DFT results

formula; symmetry; system; theory; median energy of the optical transitions [eV]
RbBaP; F-43m; on the lattice of KBaP; HSE06+BSE; 3.695
AlGa₂InSb₄; Ama2; -; HSE06; 3.749